Task: estimate the rVV10 result for Al2Zn2S2Se3 (No. 164).
Answer: incompressibility 43 GPa

Q: What does DFT-r2SCAN give for MoZrSi (No. 62)?
A: The incompressibility is 188 GPa.

Task: estimate the SevenNet-l3i5 (machine-learned potential) result for CaRhAs (P-6m2).
Answer: incompressibility 81 GPa

Task: estimate the DFT (LDA) result for ZnHfS2O (Cc).
Answer: incompressibility 129 GPa

Q: What does Stillinger-Weber (force field) give for Zn2HgCd2Se5 (No. 160)?
A: The incompressibility is 58 GPa.

Q: What does PET-MAD-S 1.6 (machine-learned potential) give for Cs3OI (No. 221)?
A: The incompressibility is 18 GPa.

Q: What does DFT-PBEsol give for SnGdO (No. 12)?
A: The incompressibility is 76 GPa.

Q: What does DFT-PBEsol give for Na5KH4F2 (No. 8)?
A: The incompressibility is 27 GPa.

Q: What does SevenNet-l3i5 (machine-learned potential) give for AgTiCl6 (No. 2)?
A: The incompressibility is 7 GPa.

Task: estimate the MACE-MPA-0 (machine-learned potential) result for SrSnHgO2Cl2 (Cm).
Answer: incompressibility 33 GPa

Task: estimate the DFT-PBEsol result for Zn3AuCd2 (No. 166).
Answer: incompressibility 95 GPa

Q: What does PET-MAD-S 1.6 (machine-learned potential) give for InCuIrZr (No. 216)?
A: The incompressibility is 144 GPa.

Task: estimate the rVV10 result for AlInO3 (No. 36).
Answer: incompressibility 71 GPa

Q: What does PET-OMAD-S (machine-learned potential) give for AlLu3 (No. 221)?
A: The incompressibility is 69 GPa.

Q: What does MACE-MPA-0 (machine-learned potential) give for Na2TiCrTe4 (P2/m)?
A: The incompressibility is 32 GPa.

Task: estimate the PET-MAD-S 1.6 (machine-learned potential) result for HgCd3STe3 (No. 156).
Answer: incompressibility 41 GPa

Task: estimate the DFT-HSE06 result for MgZr2Al (P4/mmm).
Answer: incompressibility 88 GPa

Q: What does MACE-MPA-0 (machine-learned potential) give for NaYSSe (No. 65)?
A: The incompressibility is 52 GPa.

Q: What does SevenNet-0 (machine-learned potential) give for W3V2Hf2 (No. 166)?
A: The incompressibility is 202 GPa.

Task: estimate the PET-MAD-S 1.6 (machine-learned potential) result for KPbSeI (R3m).
Answer: incompressibility 24 GPa

Q: What does DFT-HSE06 give for Bi2Ni2YMg (No. 164)?
A: The incompressibility is 84 GPa.

Task: estimate the SevenNet-0+D3(BJ) (machine-learned potential) result for Lu4S3O4 (Amm2).
Answer: incompressibility 101 GPa

Q: What does PET-OMat-S (machine-learned potential) give for Zn2RbCsP2 (No. 164)?
A: The incompressibility is 33 GPa.

Task: estimate the PET-OMAD-S (machine-learned potential) result for InSc2Al (No. 63) (remark: doubtful: it relaxed to a cell whose proportions differ from the given one's by over 8%).
Answer: incompressibility 73 GPa